DFT results

[BKS (force field)] α-cristobalite SiO2 (space group P41212): energy relative to the P3121 structure = 56.81 meV/atom
[DFT (LDA)] InGaNSb (space group No. 156), biaxially strained by +1% in the (0001) plane, cell otherwise fixed: density of states within about 0.2 eV of the Fermi level = 0.213 states/eV per atom
[PBE0] SiGe3 (space group P63mc): calculated smallest direct gap = 1.390 eV
[DFT (PBEsol)] Sr2MgWO6 (space group I4/m), -3% biaxial strain in the (001) plane, other dimensions held (remark: doubtful): hole mass (harmonic mean over directions) = 2.034 m_e
[MACE-MPA-0 (machine-learned potential)] TaNb2WC4 (space group No. 25), (001) plane strained biaxially by +3%: energy relative to the unstrained cell = 34.98 meV/atom, mean in-plane stress, positive in tension = 15.92 GPa
[PET-OMat-S (machine-learned potential)] Sn2Si4C3Ge3 (space group No. 8) (remark: without LO-TO splitting): highest zone-center phonon = 692 cm-1
[SevenNet-0 (machine-learned potential)] Ag2CaSiO4 (space group No. 121): elastic constant C11 = 120.7 GPa, elastic constant C12 = 68.96 GPa, elastic constant C13 = 39.12 GPa, elastic constant C33 = 170.8 GPa, elastic constant C44 = 13.25 GPa
[CHGNet 0.3.0 (machine-learned potential)] cubic cesium lead tribromide (space group No. 221), +5.4% shear deformation between [001] and [110] (remark: without LO-TO splitting): highest zone-center phonon = 94 cm-1
[RPBE+U] Mn2PCl (space group No. 156), AFM, alternating (0001) planes: magnetic moment = 0.22 μB/atom
[DFT (PBE)] WSnS2Te2 (space group No. 44), (100) plane strained biaxially by -0.5%: density of states within about 0.4 eV of the Fermi level = 0.440 states/eV per atom
[r2SCAN+D3(BJ)] thorium orthogermanate (space group No. 88), (001) plane strained biaxially by +1.5%: calculated band gap = 4.75 eV
[DFT (PBE)] Mn2PSbS6, sheet: largest spin moment on one atom = 2.052 μB
[DFT (PBE)] trilithium bismuthide (space group No. 194): volume = 21.1 Å³/atom
[DFT (LDA)] hafnium titanate (space group No. 31), +1.12% shear deformation between [001] and [010]: energy relative to the unstrained cell = 0.083 meV/atom, shear stress = 0.144 GPa
[DFT (r2SCAN)] BaSrTi2O6 (space group P4/mmm): formation energy = -3.47 eV/atom
[PBE+D3(BJ)] HfSSe (space group P3m1), +2.25% shear strain between [1-100] and [0001]: energy relative to the unstrained cell = 0.515 meV/atom, shear stress = 0.331 GPa
[DFT (PBEsol)] Sc4Al3Ru (space group No. 229): volume = 18.0 Å³/atom
[r2SCAN+D3(BJ)-ATM] Al3P2As (space group No. 156), uniaxial [0001] strain of -3.6%: lowest optical phonon at the zone centre (negative if imaginary) = 79.93 cm⁻¹, mean electronic relative permittivity = 7.596, long-wavelength refractive index (mean over directions) = 2.756, birefringence (extraordinary less ordinary index) = -0.040
[DFT (LDA)] Zn2NCl (space group No. 156), (0001) plane strained biaxially by +1%: lowest optical phonon at the zone centre (negative if imaginary) = 76.69 cm⁻¹
[PBE+D3(BJ)] AgHP2O6 (space group No. 155) (remark: doubtful: it includes the strain energy of another functional's geometry): formation energy = -0.70 eV/atom
[PBE+D3(BJ)] Nb2WMoS8 (space group P3m1): volume = 18.0 Å³/atom
[DFT (PBE)] AgCu3OS (space group No. 160): lattice constant a = 5.940 Å, lattice constant c = 10.15 Å, density = 5.569 g/cm³, mean distance to the nearest neighbour = 1.975 Å
[SevenNet-0+D3(BJ) (machine-learned potential)] In4S3Se3 (space group P2/m): lowest optical phonon at the zone centre (negative if imaginary) = -71.86 cm⁻¹
[GFN1-xTB (tight binding)] Pb8SeTe7 (space group No. 12): volume = 29.5 Å³/atom